DFT results

When Sr2Cu3NbO6 in P6_3/mcm is calculated with the study of doping limits (r2SCAN, against HSE06's band edges), the p-type pinning energy relative to the VBM is 0.14 eV and the n-type doping limit below the conduction band minimum is 1.18 eV.
We ran the study of doping limits (r2SCAN+rVV10, against HSE06's band edges) on Cs2Cu2MgI3Br3 in P2_1/m and found that its p-type pinning energy relative to the VBM is -0.45 eV and its n-type doping limit below the conduction band minimum is 2.44 eV.